First-principles data

ZrSiO₄ in I4₁/amd, #141, V_O–N_O pair, charge +2, spin 1/2, about Cs symmetry, nucleus: Si with 3 O at 1.63 Å and 1 N at 1.77 Å, 1.77 Å from the atom with the most spin by PBEsol on HSE06 geometries => net unpaired spin inside the atomic Voronoi polyhedron 0.013 electrons
HfO₂ in Pca2₁, #29, Ta_Hf–Sc_Hf pair, charge +1, spin 1/2, about C1 symmetry, nucleus: Hf with 7 O at 2.03 to 2.26 Å, 2.24 Å from the atom with the most spin by DD-PBE0 on HSE06 geometries (remark: the electron may be partly the host's own) => net unpaired spin inside the atomic Voronoi polyhedron -0.009 electrons
hexagonal GaN, Fᵢ–Sc_Ga pair, charge 0, spin 1/2, about Cs symmetry, nucleus: F with 1 Sc at 1.94 Å and 1 N at 2.17 Å, part of the defect, 2.17 Å from the atom with the most spin by PBEsol on HSE06 geometries (remark: this charge is never the stable one) => net unpaired spin inside the atomic Voronoi polyhedron 0.090 electrons
4H-SiC, Sc_Si–O_C pair, 4H polytype, charge 0, spin 1/2, on the hexagonal site of C and the quasi-cubic site of Si, about C1 symmetry, nucleus: Sc with 1 O at 2.05 Å and 3 C at 2.11 to 2.15 Å, part of the defect, 3.05 Å from the atom with the most spin by PBEsol on HSE06 geometries => net unpaired spin inside the atomic Voronoi polyhedron 0.089 electrons
zinc-blende SiGe in F4̄3m, #216, Fe_Si, an ordered alloy, charge 0, spin 2, about C3v symmetry, nucleus: Si with 4 Ge at 2.38 to 2.41 Å, 3.96 Å from the atom with the most spin, mean of 6 alike by HSE => net unpaired spin inside the atomic Voronoi polyhedron 0.026 electrons, PAW-sphere s spin population of the atom 0.002 electrons, integrated p spin density inside the atomic PAW sphere 0.008 electrons, Nd↑ − Nd↓ in the atom's PAW sphere 0.001 electrons
cubic GaP, Hᵢ–N_P pair, charge 0, spin 1/2, about C3v symmetry, nucleus: P with 4 Ga at 2.36 Å, 4.32 Å from the atom with the most spin, mean of 3 alike by DD-PBE0 on HSE06 geometries => net unpaired spin inside the atomic Voronoi polyhedron 0.000 electrons
hexagonal La₂O₃ in P3̄m1, #164, Zr_La–Hf_La pair, charge +1, spin 1/2, about Cs symmetry, nucleus: La with 7 O at 2.39 to 2.83 Å, 5.09 Å from the atom with the most spin by DD-PBE0 on HSE06 geometries (remark: this charge is never the stable one) => net unpaired spin inside the atomic Voronoi polyhedron 0.039 electrons
monoclinic ZrO₂, Pb_Zr, charge +1, spin 1/2, about C1 symmetry, nucleus: Pb with 7 O at 2.09 to 2.49 Å, part of the defect, 2.49 Å from the atom with the most spin by PBEsol on HSE06 geometries => net unpaired spin inside the atomic Voronoi polyhedron 0.002 electrons
rutile TiO₂, Cr_Ti, charge +1, spin 1/2, about C1 symmetry, nucleus: Ti with 6 O at 1.90 to 2.01 Å, 2.94 Å from the atom with the most spin by HSE => net unpaired spin inside the atomic Voronoi polyhedron 0.006 electrons, PAW-sphere s spin population of the atom 0.002 electrons, integrated p spin density inside the atomic PAW sphere 0.002 electrons, Nd↑ − Nd↓ in the atom's PAW sphere 0.004 electrons
zircon-type HfSiO₄, Ni_Hf, charge -2, spin 1, about C2v symmetry, nucleus: Si with 4 O at 1.61 to 1.64 Å, 3.71 Å from the atom with the most spin, mean of 2 alike by DD-PBE0 on HSE06 geometries => net unpaired spin inside the atomic Voronoi polyhedron 0.001 electrons
alpha-Al₂O₃, Cr_Al, charge -1, spin 2, about C1 symmetry, nucleus: Cr with 6 O at 1.97 to 2.20 Å, part of the defect and with the most spin by DD-PBE0 on HSE06 geometries => net unpaired spin inside the atomic Voronoi polyhedron 3.650 electrons
diamond cubic Si, Liᵢ–Au_Si pair, charge +1, spin 3/2, about C3v symmetry, nucleus: Au with 4 Si at 2.42 to 2.47 Å and 1 Li at 2.47 Å, part of the defect and with the most spin by HSE (remark: the ground state is unsure) => net unpaired spin inside the atomic Voronoi polyhedron 0.456 electrons, PAW-sphere s spin population of the atom -0.006 electrons, integrated p spin density inside the atomic PAW sphere 0.228 electrons, Nd↑ − Nd↓ in the atom's PAW sphere 0.094 electrons
w-AlN, Ti_Al–Ca_Al pair, charge -1, spin 1/2, about Cs symmetry, nucleus: Ti with 4 N at 1.90 to 2.05 Å, part of the defect and with the most spin by PBEsol on HSE06 geometries => net unpaired spin inside the atomic Voronoi polyhedron 0.785 electrons
alpha-quartz SiO₂ in P3₂21, #154, Liᵢ–Ga_Si pair, charge +1, spin 1/2, about C1 symmetry, nucleus: Si with 4 O at 1.59 to 1.70 Å, 1.7 Å from the atom with the most spin by HSE (remark: HSE06, which gave the structure, may spread the hole too far) => net unpaired spin inside the atomic Voronoi polyhedron -0.015 electrons, PAW-sphere s spin population of the atom -0.004 electrons, integrated p spin density inside the atomic PAW sphere -0.010 electrons, Nd↑ − Nd↓ in the atom's PAW sphere -0.005 electrons
antiferrodistortive SrTiO₃, Ir_Ti, charge 0, spin 1/2, about C1 symmetry, nucleus: Sr with 12 O at 2.65 to 2.87 Å, 3.38 Å from the atom with the most spin by DD-PBE0 on HSE06 geometries (remark: some of the distortion may be the host's own) => net unpaired spin inside the atomic Voronoi polyhedron 0.001 electrons
zinc-blende GaAs in F4̄3m, #216, Cr_Ga, charge 0, spin 3/2, about C3v symmetry, nucleus: Ga with 4 As at 2.44 to 2.46 Å, 3.97 Å from the atom with the most spin, mean of 3 alike by PBEsol on HSE06 geometries => net unpaired spin inside the atomic Voronoi polyhedron 0.007 electrons
β-Si₃N₄, Tc_Si, charge -2, spin 1/2, about C1 symmetry, nucleus: Si with 4 N at 1.64 to 1.77 Å, 3.03 Å from the atom with the most spin by r2SCAN on HSE06 geometries => net unpaired spin inside the atomic Voronoi polyhedron 0.016 electrons
bixbyite Y₂O₃, N_O–N_O pair, charge -1, spin 1/2, about C2 symmetry, nucleus: Y with 1 N at 2.29 Å and 5 O at 2.29 to 2.34 Å, 2.29 Å from the atom with the most spin, mean of 2 alike by DD-PBE0 on HSE06 geometries (remark: this charge is never the stable one) => net unpaired spin inside the atomic Voronoi polyhedron -0.004 electrons
HfZrO4 in Pc, Mg on Hf's site next to W on Hf's site, polar orthorhombic phase, Hf and Zr in alternate (001) planes, charge -1, spin 1/2, about C1 symmetry, nucleus: O with 2 Zr at 2.13 to 2.22 Å, 1 W at 2.15 Å and 1 Mg at 2.16 Å, 2.15 Å from the atom with the most spin by r2SCAN on HSE06 geometries => net unpaired spin inside the atomic Voronoi polyhedron 0.033 electrons
zinc-blende InP in F4̄3m, #216, V_In–Se_P pair, charge -1, spin 1/2, about Cs symmetry, nucleus: P with 3 In at 2.55 Å, with the most spin by PBEsol on HSE06 geometries => net unpaired spin inside the atomic Voronoi polyhedron 0.571 electrons
rutile SnO₂ in P4₂/mnm, #136, Ag_Sn, charge -1, spin 1, about D2h symmetry, nucleus: Sn with 6 O at 2.02 to 2.08 Å, 3.19 Å from the atom with the most spin, mean of 2 alike by PBEsol on HSE06 geometries => net unpaired spin inside the atomic Voronoi polyhedron 0.001 electrons